Calculations on an O atom (bonded to 3 Ga at 1.81 to 2.04 Å) in amorphous phase of In-Ga-Zn-O with 1:4:1 cation stoichiometry (sample 7, generated by quenching, no defect introduced) with r2SCAN with semicore states (remark: such values missed their lab check; a learned potential made the glass) yield a ¹⁷O quadrupolar coupling constant C_Q of -5.00 MHz.